Calculated properties

crystal & system & method & remark & silicon partial atomic charge (IAO scheme, ground state) [e] \\
\hline
SiO$_{2}$/4H-SiC(11$\bar{2}$0) structure after nitridation & Si atom (bonded to 3 O at 1.60 to 1.66 Å and 1 C at 1.91 Å; 4.6 Å from the defect's centre; 0.8 Å into the amorphous SiO2 from the interface) at interstitial H (charge +1; at the interface) in a stack & HSE06 & one small model of the interface & 1.66 \\
Al$_{0.25}$Ga$_{0.75}$N/Si$_{3}$N$_{4}$ heterostructure formed on the polar surfaces of Al$_{0.25}$Ga$_{0.75}$N & Si atom (bonded to 3 N at 1.76 to 1.83 Å and 1 Si at 2.58 Å; 1.3 Å from the defect's centre; 3.3 Å into the amorphous Si3N4 from the interface at the N face (000-1) of Al0.25Ga0.75N) at an N vacancy (charge +1; 4.0 Å into the amorphous Si3N4 from the interface at the N face (000-1) of Al0.25Ga0.75N) in a stack & HSE06 & one small model of the interface & 0.91 \\
amorphous SiO$_{2}$ with an orthorhombic Hf$_{0.5}$Zr$_{0.5}$O$_{2}$(100) overlayer & Si atom (bonded to 3 O at 1.63 Å and 1 Si at 2.39 Å; 1.4 Å from the defect's centre; 3.3 Å into the amorphous SiO2 from the interface) at an O vacancy (charge 0; 3.0 Å into the amorphous SiO2 from the interface) in a stack & HSE06 & one small model of the interface; the alloy is an ordered stand-in & 1.34 \\
HfO2/SiO2 on Si(001) & Si atom (bonded to 3 O at 1.66 to 1.69 Å and 1 Hf at 2.75 Å; 1.5 Å from the defect's centre; 0.9 Å into the amorphous SiO2 from the SiO2/HfO2 interface nearest the channel's upper face) at an O vacancy (charge 0; 0.5 Å into the amorphous SiO2 from the SiO2/HfO2 interface nearest the channel's upper face) in a stack & HSE06 & one small model of the interface & 1.05 \\
nitrided SiO$_{2}$/Si(110) & Si atom (bonded to 3 O at 1.60 to 1.61 Å and 1 N at 1.73 Å; bonded to the added O; 0.8 Å into the amorphous SiO2 from the interface) at an N dangling bond (backed by two Si) with O in place of the N (charge 0; 0.1 Å into the amorphous SiO2 from the interface) in a stack & HSE06 & one small model of the interface & 1.73 \\